First-principles data

TiSe2 (Pnma) by DFT-PBEsol (remark: without LO-TO splitting) => top optical phonon 291 cm-1
defect stannite ZnGa2Se4 by DFT (r2SCAN) => volume 24.0 Å³/atom
InGa3AsSb3 (R3m) by r2SCAN+SOC (remark: doubtful: so small a gap may close between the k-points) => computed band gap 0.02 eV
Nb2CN (Amm2) by DFT (r2SCAN) => energy of formation -0.81 eV/atom
wurtzite ZnS, +1.2% uniaxial deformation along [11-20] by DFT (r2SCAN) => energy relative to the unstrained cell 0.743 meV/atom, uniaxial stress, positive in tension 1.110 GPa
FeAl (Imma), +1% biaxial strain in the (001) plane by DFT (r2SCAN) => net moment 1.11 μB/atom
Rb2ZnGeS4 (I-42m) by DD-RSH-CAM => computed smallest direct gap 4.937 eV
ordered CdSe0.6Te0.4 (Immm) by PET-OMat-S (machine-learned potential) => volume 25.8 Å³/atom
BaPtZnIn (R3m), +1.5% uniaxial deformation along [0001] by HSE12s+SOC => computed band gap 0.00 eV
AuCl (I41/amd), (001) in-plane biaxial strain of -1.5% by DFT-PBEsol => volume 24.2 Å³/atom
MoMn2O6 (P-31m) by DFT (r2SCAN) => volume 9.9 Å³/atom
KMgRhCl6 (P312) by DFT (r2SCAN) (remark: doubtful) => mean electron mass 5.00 m_e
Ruddlesden-Popper Ba2SnO4 (I4/mmm), (001) biaxial strain, ε∥ = +1.6%, ε⊥ = 0 by TM => energy relative to the unstrained cell 5.712 meV/atom, mean in-plane stress, positive in tension 3.694 GPa
C54 TiSi2 (Fddd) by DFT (r2SCAN) => density of states within about 0.2 eV of the Fermi level 0.345 states/eV per atom
Heusler ZrPd2Al (Fm-3m) by v2-sregTM => density of states within about 0.2 eV of the Fermi level 0.692 states/eV per atom, mean Fermi velocity 3.840 10⁵ m/s
AuGeTe4 (C2/m), (010) in-plane biaxial strain of +2.4% by DFT (r2SCAN) => density of states within about 0.2 eV of the Fermi level 0.460 states/eV per atom, mean in-plane stress, positive in tension 0.750 GPa
Sb4S5 (P21) by r2SCAN+D3(BJ) => density 4.081 g/cm³, mean distance to the nearest neighbour 2.442 Å, lattice constant a 6.880 Å, lattice constant b 11.94 Å, lattice constant c 7.085 Å, β of the conventional cell 115.2 °
Fr2KSbH2F4 (I4/mmm) by PET-MAD-S 1.6 (machine-learned potential) => energy of formation -1.84 eV/atom
Zn5Se4Te (R3m) by Stillinger-Weber (force field) => volume 24.0 Å³/atom
AgCd2InSe4 (I-42m) by vdW-DF3-opt2 (remark: doubtful: it includes the strain energy of another functional's geometry) => energy of formation -0.46 eV/atom
ordered TaGe0.5Si1.5 (Cm) by DFT (r2SCAN) => mean distance from the Ta site to its 10 nearest neighbours 2.713 Å
La3PSe2 (C2/m) by hybrid DFT (HSE06) => density of states within about 0.4 eV of the Fermi level 0.374 states/eV per atom
BaCaSr2Au8 (C2/m) by DFT (r2SCAN) => energy of formation -0.77 eV/atom
Cu2CdHfSe2Te2 (Fmm2) by DFT (r2SCAN) => lowest optical phonon at the zone centre (negative if imaginary) 40.90 cm⁻¹